Computed values

Calculations on Zr5Au2O (space group I4/mmm) with a learned potential, which relaxed it where DFT didn't yield a volume, as a learned potential alone relaxes it of 18.27 Å³ per atom, a formation energy, as a learned potential alone relaxes it of -1.042 eV per atom and an energy above rivals, as a learned potential alone relaxes it of 33 meV per atom.
With a learned potential, which relaxed it where DFT didn't, we obtain for Bi2Pd2Pt7Te6 (space group R3m) a volume, as a learned potential alone relaxes it of 22.00 Å³ per atom, a formation energy, as a learned potential alone relaxes it of -0.257 eV per atom and an energy above rivals, as a learned potential alone relaxes it of 44 meV per atom.
Calculations on Zr4Au2O (space group P4/mmm) with a learned potential, which relaxed it where DFT didn't yield a volume, as a learned potential alone relaxes it of 17.55 Å³ per atom, a formation energy, as a learned potential alone relaxes it of -1.148 eV per atom and an energy above rivals, as a learned potential alone relaxes it of 57 meV per atom.
With a learned potential, which relaxed it where DFT didn't, we obtain for KIrGe (space group Cmcm) a volume, as a learned potential alone relaxes it of 29.05 Å³ per atom, a formation energy, as a learned potential alone relaxes it of -0.237 eV per atom and an energy above rivals, as a learned potential alone relaxes it of 27 meV per atom.
Calculations on K2Na3Nb3O10 (space group Cm) with the learned potential PET-MAD, at its own relaxed structure and not DFT's yield a volume, as a learned potential alone relaxes it of 12.77 Å³ per atom, a formation energy, as a learned potential alone relaxes it of -2.547 eV per atom and an energy above rivals, as a learned potential alone relaxes it of 78 meV per atom.